Calculated properties

Formula & Space group & Functional & Remark & Result & experiment \\
\hline
Bi3InO6 & R-3 & r2SCAN meta-GGA & - & mean Bader basin volume (Bi) 20.4 Å³; mean Bader basin volume (In) 11.7 Å³; mean Bader basin volume (O) 15.4 Å³ & - \\
CuNb3O8 & P21/c & r2SCAN meta-GGA & - & distance to the next valence band 0.00 eV & - \\
CaAgPaS4 & Imma & r2SCAN+rVV10 & - & formation energy -1.59 eV/atom & - \\
CoNi3Pd4 & C2/m & r2SCAN meta-GGA & - & net magnetic moment 0.76 μB/atom & - \\
CaFeZr2N4 & Cmcm & r2SCAN meta-GGA & - & formation energy -1.39 eV/atom & - \\
SnS & Cmcm & HSE06 hybrid DFT & - & calculated band gap 1.30 eV & SnS (orthorhombic, Pnma): band gap = 1.08 eV \\
Mg3NiPt2 & Cmmm & r2SCAN meta-GGA & - & permittivity at 633 nm (ε1) -9.1; permittivity at 633 nm (ε2) 18 & - \\
Co4NiPt3 & Immm & r2SCAN meta-GGA & - & mean Bader basin volume (Co) 10.2 Å³; mean Bader basin volume (Ni) 10.2 Å³; mean Bader basin volume (Pt) 16.8 Å³ & - \\
Pd2Pt6In & P42/mnm & r2SCAN meta-GGA & - & resistivity times mean free path along worst axis 10.8 ×10⁻¹⁶ Ω m² & - \\
C8H17Cl4N3O4Sn & Ima2 & r2SCAN+rVV10 & - & hole mass (along b) 12 m_e; hole mass (along a) 30 m_e & - \\
MgTi3N & Pm-3m & r2SCAN meta-GGA & - & volume 14.6 Å³/atom & - \\
La2Mg4NiPd & Amm2 & r2SCAN meta-GGA & metallic, and in good metals electrons carry most of the heat & bulk over shear modulus 2.51; longitudinal sound speed 4.16 km/s; transverse sound speed 2.12 km/s; mean sound speed 2.38 km/s; Debye temperature 249 K; minimum lattice thermal conductivity 0.58 W/(m K) & - \\
V2CrPt8 & C2/m & r2SCAN meta-GGA & - & mean Bader charge (V) 1.39 e; mean Bader charge (Cr) 1.16 e; mean Bader charge (Pt) -0.49 e & - \\
Mg3Pd12Al & P4/mmm & r2SCAN meta-GGA & - & resistivity times mean free path along worst axis 11.3 ×10⁻¹⁶ Ω m² & - \\
ZrSn2F8 & C2/m & r2SCAN+rVV10 & - & electrons per atom (filled shells, Zr 4d) 1.5; band centre from the valence band top (filled shells, Zr 4d) -5.38 eV; electrons per atom (filled shells, Sn 5s) 1.7; band centre from the valence band top (filled shells, Sn 5s) -3.03 eV; electrons per atom (filled shells, Sn 5p) 0.8; band centre from the valence band top (filled shells, Sn 5p) -3.69 eV & - \\
LaNi2GaP & P4/nmm & r2SCAN meta-GGA & - & mean Bader charge (La) 1.53 e; mean Bader charge (Ni) -0.29 e; mean Bader charge (Ga) -0.07 e; mean Bader charge (P) -0.90 e & - \\